Calculated properties

hexagonal Na1 O2 Sc1 (space group #194) was studied in DFT-r2SCAN, where its stabilisation energy of the self-trapped hole relative to the delocalised hole equals 0.34 eV and its self-trapped hole level depth equals 1.31 eV.
Within DFT-r2SCAN, α-NaAlO2 is found to have a stabilisation energy of the self-trapped hole relative to the delocalised hole of 0.77 eV and a self-trapped hole level depth of 2.19 eV.
Within DFT-r2SCAN, LaYAl2O6 (space group Pmn21) is found to have a stabilisation energy of the self-trapped hole relative to the delocalised hole of 0.52 eV and a self-trapped hole level depth of 1.50 eV.
Within DFT-r2SCAN, ScAlO3 perovskite (space group #62) is found to have a stabilisation energy of the self-trapped hole relative to the delocalised hole of 0.44 eV and a self-trapped hole level depth of 1.77 eV.